Simulation summary

[r2SCAN+rVV10 with HSE06 band edges] Ca4Sb2O(001)/LaSF(001) heterojunction: valence band offset of Ca4Sb2O with respect to LaSF = 2.77 eV, conduction band offset of Ca4Sb2O with respect to LaSF = 1.78 eV
[r2SCAN+rVV10] LaMg(111)/Ru(10-11) interface, coincidence cell 4: work of separation W_sep = 3.52 J m-2, shortest distance across the interface = 2.51 Å, Φ(LaMg) − Φ(Ru) = -2.59 eV
[r2SCAN] orthorhombic Er-Ni-Al compound Er2Ni2Al [Immm]: ρ_calc = 8.84 g/cm3, energy above the lowest-energy combination of other phases = -10 meV atom⁻¹, electronic density of states at the Fermi level N(EF) = 0.54 per eV per atom
[r2SCAN+rVV10 with HSE06 band edges] Cu3VS4(110)/WS2(0001) heterojunction: valence band offset of Cu3VS4 with respect to WS2 = 0.630 eV, conduction band offset of Cu3VS4 with respect to WS2 = 1.13 eV
[r2SCAN+rVV10] YAlO3(100)/RbSmO2(10-14) interface, coincidence cell 2: work of separation W_sep = 1.14 J m-2, shortest distance across the interface = 2.18 Å, interface dipole Δ = 2.14 eV
[r2SCAN+rVV10] Ti2AlN(0001)/KCl(100) interface, coincidence cell 2 (remark: this method failed a lab check: work of separation): work of separation W_sep = 0.549 J m-2
[r2SCAN+rVV10 with HSE06 band edges] CaPdF6(01-12)/Sr3V2O8(0001) heterojunction: valence band offset of CaPdF6 with respect to Sr3V2O8 = -2.69 eV, conduction band offset of CaPdF6 with respect to Sr3V2O8 = -3.49 eV
[r2SCAN] orthorhombic HfTaB2 (hafnium tantalum boride) [Amm2]: ρ_calc = 13.18 g/cm3, energy above the lowest-energy combination of other phases = 10 meV atom⁻¹, atomization energy per atom = 7.51 eV per atom, electronic density of states at the Fermi level N(EF) = 0.30 per eV per atom
[r2SCAN+rVV10 with HSE06 band edges] Si(110)/ZnSiN2(010) heterojunction: valence band offset of Si with respect to ZnSiN2 = 2.53 eV, conduction band offset of Si with respect to ZnSiN2 = -1.23 eV
[r2SCANh] chalcopyrite AgGaTe2: total magnetic moment per atom = 0.00 μ_B/atom
[r2SCAN+rVV10] W2B(101)/ZrH2(101) interface: work of separation W_sep = 3.82 J m-2, shortest distance across the interface = 1.86 Å, Φ(W2B) − Φ(ZrH2) = 0.606 eV
[r2SCAN+rVV10 with HSE06 band edges] Pm-3m NiAl(110) on Fm-3m RbBr(100) (remark: this method failed a lab check: a barrier's change between two metals on one substrate): electron Schottky barrier = 2.80 eV, hole Schottky barrier = 2.56 eV
[r2SCAN+rVV10] PtSi(100)/CuBSe2(110) interface: shortest distance across the interface = 2.00 Å, interface dipole Δ = 0.298 eV
[r2SCAN+rVV10] Nb5Se4(100)/Fe3Si(110) interface: work of separation W_sep = 1.60 J m-2, shortest distance across the interface = 2.35 Å, Φ(Nb5Se4) − Φ(Fe3Si) = -0.715 eV
[r2SCAN+rVV10 with HSE06 band edges] Sc(0001) on top of LaOCl(001): electron Schottky barrier = 0.766 eV
[r2SCAN+rVV10] WS2(0001)/Cu2WS4(001) interface: work of separation W_sep = 0.289 J m-2, shortest distance across the interface = 3.42 Å, interface dipole Δ = 0.0193 eV